First-principles data

| Crystal | System | Method | Remark | Arrhenius activation energy of the reaction from the adsorbed state (250 °C) [eV] | Log10 of the rate constant of the reaction from the adsorbed state in s⁻¹ (250 °C) |
|---|---|---|---|---|---|
| clean Cu(111) surface | reaction [C4H9O3P]H* + RuO4 → [C4H9O3P]RuO3(OH)* at a full inhibitor layer of butylphosphonic acid (bound by BuPO3H2 → PC4H10O3* + ½ H2; 5.4 per nm²), less one molecule per cell,, in-plane cell area 1.48 nm², pressure of the gas 10 Pa | transition-state theory on optB88-vdW//r2SCAN+rVV10 | not checked against measurements; from a constrained structure, not a true saddle; its electronic state is in doubt; the adsorbed precursor is ionized, so this holds only at about one per cell; the rate leaves out the wait in a deeper state, so may be far too fast; the reference layer relaxed to a lower form; the top may be a constrained point on the way into the layer; with estimated vibrations | 0.80 | 4.3 |